Q: What does DFT-PBEsol give for an As_Ge center in Mg2Co2Ge (magnesium cobalt germanide) (space group C2/m) (1 in 6)?
A: The DOS near E_F (about ±0.4 eV) is 0.676 states/eV per atom.

Task: estimate the r²SCAN+SOC result for a Ba_La center (next to 10 Ge and 2 Pt) in La2PtGe3 (lanthanum platinum germanide) (space group Pmm2) (1 in 8).
Answer: DOS near E_F (about ±0.4 eV) 0.410 states/eV per atom

Q: What does vdW-DF3-opt1 give for a Pb_Sn center (site 6 of 7) in Sn7GeSi6 (space group R3m) (1 in 21)?
A: The DOS near E_F (about ±0.4 eV) is 0.172 states/eV per atom.

Task: estimate the BEEF-vdW result for a Cd_Pd center (site 1 of 6) in Co-Pd compound Co4Pd3 (space group P3m1) (16.7% Cd).
Answer: DOS near E_F (about ±0.4 eV) 1.064 states/eV per atom, spin polarization ratio near the Fermi energy -69.57 %, cell spin magnetic moment 15.82 μ_B and largest local magnetic moment (spin contribution) 1.988 μ_B

Task: estimate the r²SCAN+D3(BJ)-ATM result for a neutral v_Sn center in La2SnGe2 (lanthanum tin germanide) (space group P4/mbm) (30-atom cell).
Answer: DOS near E_F (about ±0.4 eV) 0.422 states/eV per atom

Q: What does DFT-PBEsol give for an In_Ti center (15-fold site) in D88 pentatitanium trisilicide (1 in 20)?
A: The DOS near E_F (about ±0.4 eV) is 0.717 states/eV per atom.

Q: What does DFT-HSE06 give for Sb substituting for Te in PtSeTe (space group C2/m) (1 in 12)?
A: The DOS near E_F (about ±0.4 eV) is 0.229 states/eV per atom.

Task: estimate the DFT (LDA) result for a Hg_Al center (site 1 of 4) in aluminum (space group P31m) (1 in 54).
Answer: DOS near E_F (about ±0.4 eV) 0.444 states/eV per atom

Q: What does r²SCAN+SOC give for a Zn_Pd center in LaPdP (lanthanum palladium phosphide) (space group P6_3/mmc) (1 in 8) (remark: doubtful)?
A: The DOS near E_F (about ±0.4 eV) is 0.467 states/eV per atom.

Q: What does optPBE-vdW give for a Ga_Zn center (site 3 of 3) in Ba2PdZn4Ge3 (barium palladium zinc germanide) (space group C222) (1 in 12)?
A: The DOS near E_F (about ±0.4 eV) is 0.308 states/eV per atom.

Task: estimate the DFT (LDA) result for Br substituting for S (4-fold site) in Rh3S8 (space group R-3) (1 in 24).
Answer: DOS near E_F (about ±0.4 eV) 0.276 states/eV per atom

Task: estimate the DFT-PBEsol result for a neutral v_Ta center in Hf3Ta2NbC6 (hafnium tantalum niobium carbide) (space group P-1) (24-atom cell).
Answer: DOS near E_F (about ±0.4 eV) 0.262 states/eV per atom

Q: What does DFT-PBEsol give for the Sc-Pd-Au compound Sc2PdAu (space group P4/mmm)?
A: The DOS near E_F (about ±0.4 eV) is 0.786 states/eV per atom.

Q: What does DFT (LDA) give for the Mg-Y-Zn compound Mg3YZn3 (space group P6_3/m)?
A: The DOS near E_F (about ±0.4 eV) is 0.386 states/eV per atom.

Q: What does DFT-PBEsol give for a Ga_In center (next to 3 Ag and 9 In) in Ag-In-Sn compound Ag3In4Sn (space group P3m1) (1 in 16) (remark: doubtful)?
A: The DOS near E_F (about ±0.4 eV) is 0.364 states/eV per atom.

Task: estimate the rVV10 result for a neutral v_Pt center (site 3 of 3) in SnPt3SSe7 (space group P3m1) (48-atom cell).
Answer: DOS near E_F (about ±0.4 eV) 0.354 states/eV per atom